Simulation summary

## Zr6ON2(11-22) surface (space group P-31m, trigonal)
r²SCAN results
specific surface energy: 1.90 J m⁻²

## monoclinic Bi3FeMo2O12(100) surface
r2SCAN+U results
specific surface energy: 0.50 J m⁻²

## huntite-type YGa3(BO3)4(10-11) surface
r²SCAN results
specific surface energy: 0.91 J m⁻²

## AgZnMn4Se8(311) surface (space group F-43m, cubic)
r²SCAN results
specific surface energy: 0.45 J m⁻²

## AlGeP (space group P3m1), (01-14) surface
r²SCAN results
remark: may be polar
specific surface energy: 1.08 J m⁻²

## BaLaRh4(111) surface (space group F-43m, cubic)
r²SCAN results
specific surface energy: 1.20 J m⁻²

## Ta3C2 (space group R-3m), (01-15) surface
r²SCAN results
specific surface energy: 2.21 J m⁻²

## Ho3VO6 (space group R-3), (12-32) surface
r²SCAN results
specific surface energy: 1.53 J m⁻²

## Ca2Pd3(112) surface (space group Immm, orthorhombic)
r2SCAN+rVV10 results
specific surface energy: 1.14 J m⁻²

## Na4PbBi3(100) surface (space group Pmma, orthorhombic)
r2SCAN+rVV10 results
specific surface energy: 0.42 J m⁻²

## wolframite InTaO4(010) surface (space group P2/c, monoclinic)
r2SCAN+rVV10 results
specific surface energy: 1.18 J m⁻²

## Ag2CuAsS4 (space group Pc), (010) surface
r2SCAN+rVV10 results
specific surface energy: 0.33 J m⁻²

## Sc3MgC4(100) surface (space group Immm, orthorhombic)
r²SCAN results
specific surface energy: 1.64 J m⁻²

## α-Ta3P(110) surface
r²SCAN results
specific surface energy: 2.23 J m⁻²

## SrBiBS4(101) surface (space group C2/m, monoclinic)
r2SCAN+rVV10 results
specific surface energy: 0.36 J m⁻²

## HfNb2Mo(011) surface (space group Immm, orthorhombic)
r²SCAN results
specific surface energy: 2.41 J m⁻²

## K2SnSe3 (space group P-1), (010) surface
r2SCAN+rVV10 results
specific surface energy: 0.26 J m⁻²

## CuZn2InSe4(102) surface (space group I-42m, tetragonal)
r2SCAN+rVV10 results
specific surface energy: 0.57 J m⁻²

## Ag7Al3 (space group C2/m), (11-2) surface
r²SCAN results
specific surface energy: 0.92 J m⁻²

## ZrMn4Si2(201) surface (space group P42/mnm, tetragonal)
r²SCAN results
specific surface energy: 1.96 J m⁻²

## HfGaGe(131) surface (space group Cmcm, orthorhombic)
r²SCAN results
specific surface energy: 1.40 J m⁻²

## NaLi2Pb3(21-31) surface (space group P6/mmm, hexagonal)
r²SCAN results
remark: perhaps lowered by a distortion
specific surface energy: 0.36 J m⁻²

## Mn6FeCo5(010) surface (space group Immm, orthorhombic)
r²SCAN results
specific surface energy: 2.33 J m⁻²

## L12 TiZn3(110) surface
r²SCAN results
specific surface energy: 1.64 J m⁻²

## Ca3SbN(110) surface (space group Pm-3m, cubic)
r2SCAN+rVV10 results
remark: may be polar
specific surface energy: 1.83 J m⁻²

## Sc3Ni2In3 (space group P-62m), (21-30) surface, no spin
r²SCAN results
specific surface energy: 1.39 J m⁻²

## Mg2VRh5B2(110) surface (space group P4/mbm, tetragonal)
r²SCAN results
specific surface energy: 2.23 J m⁻²

## half-Heusler TaRuSb(311) surface
r²SCAN results
remark: may be polar
specific surface energy: 2.31 J m⁻²

## Li3Mg4Ni(001) surface (space group P4/mmm, tetragonal)
r²SCAN results
specific surface energy: 0.59 J m⁻²

## Ti2MoIr(211) surface (space group Fm-3m, cubic)
r²SCAN results
specific surface energy: 2.85 J m⁻²

## Zn2BeO3(010) surface (space group Cmc21, orthorhombic)
r2SCAN+rVV10 results
specific surface energy: 1.42 J m⁻²

## Sc3AsS2(01-12) surface (space group P-3m1, trigonal)
r²SCAN results
specific surface energy: 0.64 J m⁻²